Compound & Space group & Case & Theory & Remark & Result \\
\hline
a-InGaZnO$_4$ obtained at a quenching rate of 270 K ps⁻¹ & - & O atom (bonded to 1 In, 1 Ga and 2 Zn; to 2 In, 1 Ga and 1 Zn without the defect; 3.87 Å from the defect) at interstitial H (charge +1; as a hydroxyl; nearest metals Zn at 2.4 Å, Zn at 2.5 Å, Zn at 2.6 Å, Ga at 2.6 Å and In at 2.6 Å) & HSE06 on r2SCAN geometries & such values missed their lab check; a learned potential made the glass; the sign means little, as η is near 1 & nuclear quadrupole coupling constant C_Q of ¹⁷O -2.72 MHz \\
reaction Ru(acac)3* → Ru(CH3C(O)CHC(CH2)O)(acac)2* + H* on Ru(0001) precovered with 3.8 NH per nm² & - & 1.59 nm² cell, acac: acetylacetonate & rev-vdW-DF2 & this method missed its lab check on clean surfaces' barriers; any barrier to entering the layer is left out & transition-state energy referenced to the vapour-phase reactant -2.09 eV \\
aqueous hydrolysis of the germanium model compound Ge(GeH$_3$)$_2$F-GeH$_3$ at the Ge-Ge bond & - & neat H₂O, direct path not via an adduct, 3 added explicit H₂O & ωB97M-V/SMD//B3LYP-D4 & this method missed its lab check; a lower path may exist; ωB97M-V's barriers for Ge and SiGe are far above those from measured etch rates & activation free energy at 25 °C (largest rise from the reactants or any earlier minimum) 151.5 kJ mol⁻¹; log10(k$_{Eyring}$/s⁻¹) per bond at 25 °C in pure water -13.7 \\
near-interface Si vacancy in SiO$_2$/Si$_{0.75}$Ge$_{0.25}$(001) with the Si$_{0.75}$Ge$_{0.25}$ strained to match Si & - & Si$_{0.75}$Ge$_{0.25}$ side of interface 2, depth 2.0 Å, 4 Si first neighbours & hybrid DFT (HSE06) & one site in one model; one charge is only metastable; the defect moves or rebonds away from this site; includes a wider rearrangement of the stack; not converged with the cell's size; this method missed its lab check & optical (vertical) defect level for charge -2 → -1, referenced to the valence band edge of Si$_{0.75}$Ge$_{0.25}$ 0.79 eV; reorganisation energy released in charge state -1 after vertical charge transition from -2 0.35 eV; offset ΔQ of the potential energy minima in the configuration coordinate diagram, -1/-2 2.7 amu^½ Å \\
a-SiO$_2$ (4.1 OH/nm²) & - & C atom (in C6H15O3Si; bonded to 2 H, O and C; one of 3 alike) of the adsorbed product of the step O-H* + Si(OEt)4 → O-Si(OEt)3* + EtOH, 0.69 nm⁻² coverage & r2SCAN ΔSCF on r2SCAN+rVV10 geometries & not checked against measurements; one small patch, and a learned potential made the glass; the surface is metastable, as it has a lower form; the product may have lower forms & core-level C 1s binding-energy shift (relative to C bonded to 2 H, O and C in gaseous Si(OEt)4) 0.04 eV; initial-state part of the C 1s shift (relative to C bonded to 2 H, O and C in gaseous Si(OEt)4) 0.61 eV; final-state (screening) part of the C 1s shift (relative to C bonded to 2 H, O and C in gaseous Si(OEt)4) -0.57 eV \\
bare monoclinic HfO2(-111) & - & surface Hf atom (bonded to 7 O, and to Cl of the adsorbate; 1.5 Å below the adsorbate-free surface's top heavy atom) beside the adsorbed product of the step HfCl3* → HfCl2* + Cl* (earlier: HfCl4 dissociates at its bond to Cl), coverage 0.76 per nm² & r2SCAN ΔSCF on r2SCAN+rVV10 geometries & its lab check passed, but had no case like this; its calibration, in a metal, may not carry over; the product may have lower forms; less sure for a transition metal in a compound & hafnium 4f7/2 ionisation energy referred to the adsorbate-free surface's vacuum level after calibration against a single measured line 21.60 eV \\
gaseous BH2I & - & name: iodoborane & ωB97M-V//ωB97X-D3(BJ) & - & VIE 9.83 eV; ionization energy (adiabatic) 9.76 eV \\
niobium disilicide (NbSi$_2$) & P6$_2$22 & V_Nb–V_Si complex & DFT (r2SCAN) & not checked against measurements & complex binding energy (energy released on pairing) for Si vacancy and Nb vacancy 0.22 eV \\